Within MACE-MPA-0+D3(BJ) (machine-learned potential), Al6Ga2Te3Se5 (space group Pm, monoclinic) is found to have a formation energy per atom of -0.51 eV/atom.